{"compound": "(100) AuSrSi3 surface", "space_group": "I4mm, #107", "system": "6.6 Å film", "method": "LDA", "remark": "doubtful: it includes the strain energy of another functional's geometry", "γ_surf [J m-2]": 1.07}
{"compound": "ScAlN2", "space_group": "P4/mmm", "system": "(110) surface, 10.7 Å film", "method": "r2SCAN", "VBM depth below vacuum [eV]": 3.75}
{"compound": "karelianite (V2O3)", "system": "(0001) face, 9.5 Å film", "method": "optB88-vdW", "electronic density of states near the Fermi level (within about 0.2 eV) [states/eV per atom]": 0.530, "spin polarization P close to the Fermi level [%]": 56.75, "maximum atom-resolved spin moment [μB]": 1.974}
{"compound": "PdPtS4", "space_group": "P2/m, #10", "system": "nanosheet, 2 layers", "method": "LDA", "CBM depth below vacuum [eV]": 5.52}